Calculated properties

DFT-PBEsol gives adsorbed atomic Br on the (100) surface of Cu [Fm-3m] (unreconstructed, with the step along [011], on the vicinal (9 -1 1) surface with terraces 11.4 Å wide, one Br per 7.6 Å of step, with Br at the step, bonded to 2 Cu of the step's edge) (remark: not checked against measurements) an energy relative to its best terrace site of -0.01 eV.